Computed values

a free-standing (001) film of 6 cation layers cut from monoclinic (P21/c) HfO2, 2×1 cell, bare, doped with 2 La for Hf and 1 O vacancy per 53 Å² cell, dopants in the second cation layer by r²SCAN+rVV10 (remark: not checked against measurements) → avg. effective CN of La 6.15, mean lanthanum bond length ⟨d⟩ 2.428 Å, mean La Bader charge 2.12 e, minimum distance between lanthanum atoms 3.60 Å, closest La-to-O-vacancy distance 1.67 Å, average change in the vectors between bonded atoms far from any dopant 0.03 Å
t-ZrO2 (101) slab in vacuum (P42/nmc, 6 cation layers), indexed on a 3.6 × 3.6 × 5.2 Å cell, bare, doped with 1 La for Zr and 1 interstitial H per 45 Å² cell, dopants in the middle layers by r²SCAN+rVV10 (remark: not checked against measurements) → avg. effective CN of La 7.9, mean lanthanum bond length ⟨d⟩ 2.444 Å, mean La Bader charge 2.15 e, nearest La–H separation 2.99 Å, average change in the vectors between bonded atoms far from any dopant 0.13 Å
a free-standing (100) film of 6 cation layers cut from polar orthorhombic (Pca21) Hf0.5Zr0.5O2, polar axis c, Hf and Zr in alternate planes, 1×2 cell, bare, doped with 1 La for Hf and 1 interstitial H per 51 Å² cell, dopants in the middle layers by r²SCAN+rVV10 (remark: not checked against measurements) → avg. effective CN of La 6.8, mean lanthanum bond length ⟨d⟩ 2.396 Å, mean La Bader charge 2.16 e, nearest La–H separation 2.64 Å, average change in the vectors between bonded atoms far from any dopant 0.07 Å